1. Ag/3C-SiC(001): r²SCAN areal energy density of the interface 1.80 J/m2
2. Pt₃Sn/4H-SiC(0001): r²SCAN areal energy density of the interface 0.07 J/m2
3. Y₂In/ZnO(101̄0): r²SCAN areal energy density of the interface -6.45 J/m2
4. Ta₂C/6H-SiC(0001̄): r²SCAN areal energy density of the interface 1.33 J/m2
5. ScIn₃/CdZnTe₂(001): r²SCAN areal energy density of the interface 0.04 J/m2
6. Nb₃Ga/3C-SiC(001): r²SCAN areal energy density of the interface 1.68 J/m2
7. RuGa/GaN(0001̄): r²SCAN areal energy density of the interface 1.80 J/m2
8. Sn/AlGaN₂(101̄0): r²SCAN areal energy density of the interface 1.50 J/m2
9. Er₃Si₅/AlGaSb₂(110): r²SCAN areal energy density of the interface -0.11 J/m2
10. LaSi₂/BeTe(001): r²SCAN areal energy density of the interface -0.32 J/m2
11. ScAl₃/BeTe(110): r²SCAN areal energy density of the interface 0.17 J/m2
12. Nb/GaP(001): r²SCAN areal energy density of the interface -0.56 J/m2